Simulation summary

According to GLLB-SC, SrGaSb [P3m1] has a hole mass (harmonic mean over directions) of 0.233 m_e. At the DFT (LDA) level, AgCuB<sub>2</sub>S<sub>4</sub> [I-4] shows a hole mass (harmonic mean over directions) of 0.763 m_e.